Simulation summary

The vacancy–Ca complex (Vac_O–Ca_Y) in C-type O3Y2 (charge 0, spin 1/2, on the Y site with 6 O at a mean 2.28 Å, about C1 symmetry, nucleus: Y with 5 O at 2.17 to 2.31 Å, 3.71 Å from the atom with the most spin) was studied in HSE06 (remark: the isotropic part lacks core polarization), where its ⁸⁹Y Fermi contact coupling a_iso equals -27.1 MHz and its axial component b of the ⁸⁹Y hyperfine tensor (where A∥ = a + 2b) equals -4.15 MHz. Hf on Al's site next to Y on Al's site in wurtzite AlN [P63mc] (charge -1, spin 1, about Cs symmetry, nucleus: Y with 5 N at 2.18 to 2.97 Å, part of the defect, 2.92 Å from the atom with the most spin) was studied in PBEsol on HSE06 geometries (remark: hardly checked against measurements for such a metal; the orbital term is left out, and may be large; the isotropic part lacks core polarization), where its ⁸⁹Y Fermi contact coupling a_iso equals -15.0 MHz and its axial component b of the ⁸⁹Y hyperfine tensor (where A∥ = a + 2b) equals -3.23 MHz. Within DD-PBE0 on HSE06 geometries, the Y–Y complex (Y_Hf–Y_Hf) in ferroelectric orthorhombic HfO2 (charge -1, spin 1/2, about C1 symmetry, nucleus: Y with 8 O at 2.15 to 3.02 Å, part of the defect, 2.38 Å from the atom with the most spin) (remark: this charge is never the stable one; the electron may be partly the host's own; the isotropic part lacks core polarization) is found to have a ⁸⁹Y Fermi contact coupling a_iso of 1.19 MHz and an axial component b of the ⁸⁹Y hyperfine tensor (where A∥ = a + 2b) of -0.55 MHz. Y on La's site in hexagonal La2O3 [P-3m1] (charge +1, spin 1/2, about C1 symmetry, nucleus: Y with 7 O at 2.19 to 2.92 Å, part of the defect, 2.92 Å from the atom with the most spin) was studied in PBEsol on HSE06 geometries (remark: the isotropic part lacks core polarization), where its ⁸⁹Y Fermi contact coupling a_iso equals 3.81 MHz and its axial component b of the ⁸⁹Y hyperfine tensor (where A∥ = a + 2b) equals -0.51 MHz.